Ni3Pd3FeMn (space group No. 115) by PET-OMat-S (machine-learned potential) => elastic constant C44 95.09 GPa
GeZnO2 (space group No. 156), with the lattice vectors of CdZnO2 by GGA-PBE => elastic constant C44 -44.18 GPa